Sn4SiC3 in P-6m2, #187 by vdW-DF3-opt1 → calculated band gap 0.00 eV
antiperovskite Li3SeH by DFT (r2SCAN) (remark: doubtful) → calculated band gap 4.37 eV
CsNa2SbSe4 in I-42m, #121, +1.6% [100] uniaxial strain by DFT (r2SCAN) → calculated band gap 1.96 eV
Pd2Cu13 in P-1, #2, ε_biax = +3% in the (001) plane, all other strains zero by DFT (r2SCAN) → calculated band gap 0.00 eV
MgNi2Zn3Si2 in P3m1, #156 by DFT (r2SCAN) → calculated band gap 0.00 eV
Li6TaBiO8 in Fmm2, #42 by evGW0@r2SCAN → calculated band gap 4.90 eV
Nb8CuNi3 in C2/m, #12 by HISS+SOC → calculated band gap 0.00 eV
MgCdZn4Se6 in P3m1, #156, [1-100] axis strained by -2.25%, remaining dimensions unchanged by DFT (PBEsol) → calculated band gap 0.87 eV